Simulation summary

- orthorhombic BaSrHfTiO₆ (Pmmm, orthorhombic): DFT-PBE longest Hf–X distance (X = first-shell neighbor) 2.096 Å
- orthorhombic Hf₃SnO₈ (Pmm2, orthorhombic): DFT-PBE longest Hf–X distance (X = first-shell neighbor) 2.086 Å
- orthorhombic HfSi₂O₆ (C222, orthorhombic), -2% uniaxial deformation along [010]: DFT-PBE longest Hf–X distance (X = first-shell neighbor) 1.944 Å, mean ε_trans 0.667 %
- orthorhombic Hf₂Zr₃Ti₃Si₈ (Pmm2, orthorhombic), at 9 GPa: DFT-r2SCAN (remark: doubtful: the cell's symmetry or starting geometry may have kept it from a lower structure) longest Hf–X distance (X = first-shell neighbor) 3.001 Å, volume change -7.942 %
- HfWO5 (Pmn21), +2% biaxial strain in the (010) plane: DFT-PBE longest Hf–X distance (X = first-shell neighbor) 2.244 Å, εzz (z normal to the (010) plane) -1.040 %
- orthorhombic HfZrN₂ (Pmmn, orthorhombic), +1% biaxial strain parallel to (001): DFT-r2SCAN longest Hf–X distance (X = first-shell neighbor) 2.275 Å, εzz (z normal to the (001) plane) -0.521 %
- triclinic Hf₃ZrO₈ (P1, triclinic), +1% biaxial strain parallel to (001): DFT-PBEsol longest Hf–X distance (X = first-shell neighbor) 2.237 Å, εzz (z normal to the (001) plane) -0.694 %
- monoclinic Hf₂Ta₃WC₆ (Cm, monoclinic), -1% biaxial strain parallel to (001): DFT-PBE longest Hf–X distance (X = first-shell neighbor) 2.289 Å, εzz (z normal to the (001) plane) 0.654 %
- orthorhombic Hf₃Si₃N₈ (Imm2, orthorhombic), at 16 GPa: DFT-r2SCAN longest Hf–X distance (X = first-shell neighbor) 2.191 Å, volume change -6.243 %
- orthorhombic hafnium titanate (Pmc2₁, orthorhombic), +0.75% biaxial strain parallel to (100): DFT-r2SCAN longest Hf–X distance (X = first-shell neighbor) 2.142 Å, εzz (z normal to the (100) plane) -0.323 %
- monoclinic HfTi₃O₈ (Cm, monoclinic), -1% biaxial strain parallel to (100): DFT-PBE longest Hf–X distance (X = first-shell neighbor) 2.324 Å, εzz (z normal to the (100) plane) 0.990 %
- Hf2Ti3N5 (C2/m), +0.75% uniaxial strain along [001]: DFT-r2SCAN longest Hf–X distance (X = first-shell neighbor) 2.262 Å, mean ε_trans -0.193 %
- monoclinic HfTaNb₂N₄ (P2/m, monoclinic), at 10 GPa: DFT-r2SCAN longest Hf–X distance (X = first-shell neighbor) 2.179 Å, volume change -2.947 %
- HfZrO4 (Pc), at 7.5 GPa: DFT-PBEsol (remark: doubtful) longest Hf–X distance (X = first-shell neighbor) 2.182 Å
- orthorhombic HfZr₂NbO₈ (Pmm2, orthorhombic), -1% biaxial strain parallel to (001): DFT-PBEsol longest Hf–X distance (X = first-shell neighbor) 2.053 Å, εzz (z normal to the (001) plane) 0.496 %
- orthorhombic Ba₃HfTi₂O₉ (Cmmm, orthorhombic), +1% uniaxial deformation along [100]: DFT-PBE longest Hf–X distance (X = first-shell neighbor) 2.114 Å, mean ε_trans -0.220 %
- orthorhombic SrSc₂HfO₆ (Imm2, orthorhombic), -1.5% biaxial strain parallel to (001): DFT-PBEsol longest Hf–X distance (X = first-shell neighbor) 2.076 Å, εzz (z normal to the (001) plane) 1.095 %
- orthorhombic Hf₃ZrN₂ (Amm2, orthorhombic): DFT-PBEsol longest Hf–X distance (X = first-shell neighbor) 2.224 Å
- monoclinic HfTiSiGe (Pm, monoclinic), -3% biaxial strain parallel to (001): DFT-PBEsol longest Hf–X distance (X = first-shell neighbor) 2.874 Å, εzz (z normal to the (001) plane) 3.129 %
- orthorhombic HfPtSi (Pnma, orthorhombic), +2.4% biaxial strain parallel to (001): DFT-PBEsol longest Hf–X distance (X = first-shell neighbor) 3.501 Å, εzz (z normal to the (001) plane) -1.624 %
- monoclinic HfZrTa₂O₈ (Pm, monoclinic), -4.5% uniaxial deformation along [100]: DFT-r2SCAN longest Hf–X distance (X = first-shell neighbor) 2.209 Å, mean ε_trans 1.551 %
- orthorhombic HfZr₃O₈ (Pmm2, orthorhombic): DFT-r2SCAN longest Hf–X distance (X = first-shell neighbor) 2.058 Å
- monoclinic HfVO₄ (Pc, monoclinic), -1.5% biaxial strain parallel to (010): DFT-PBEsol longest Hf–X distance (X = first-shell neighbor) 2.190 Å, εzz (z normal to the (010) plane) 1.730 %
- monoclinic HfTi₇Si₇Ge (Pm, monoclinic), at 4.5 GPa: DFT-r2SCAN longest Hf–X distance (X = first-shell neighbor) 2.814 Å, volume change -2.758 %
- monoclinic Hf₂ZrTiN₄ (Cm, monoclinic), -3% biaxial strain parallel to (001): DFT (LDA) longest Hf–X distance (X = first-shell neighbor) 2.262 Å, εzz (z normal to the (001) plane) 2.252 %
- orthorhombic Hf₂CSi (Pmmn, orthorhombic), at 6 GPa: DFT-r2SCAN longest Hf–X distance (X = first-shell neighbor) 2.254 Å, volume change -3.526 %
- orthorhombic HfZr₂TiO₈ (C222, orthorhombic): DFT-PBEsol longest Hf–X distance (X = first-shell neighbor) 2.075 Å
- monoclinic HfO2 (P21/c): DFT-PBE longest Hf–X distance (X = first-shell neighbor) 2.261 Å
- orthorhombic HfTa₃Si₄ (Pmmm, orthorhombic): DFT-PBEsol longest Hf–X distance (X = first-shell neighbor) 3.001 Å
- orthorhombic HfVTi₂O₈ (Cmm2, orthorhombic), -0.5% biaxial strain parallel to (100): DFT-PBEsol longest Hf–X distance (X = first-shell neighbor) 2.067 Å, εzz (z normal to the (100) plane) 0.218 %
- CaPbHf2O6 (Amm2), at 2.5 GPa: DFT-r2SCAN longest Hf–X distance (X = first-shell neighbor) 2.162 Å, volume change -1.744 %
- monoclinic MgHfSi₂O₇ (C2, monoclinic), -2.4% biaxial strain parallel to (010): DFT-PBE longest Hf–X distance (X = first-shell neighbor) 2.133 Å, εzz (z normal to the (010) plane) 2.271 %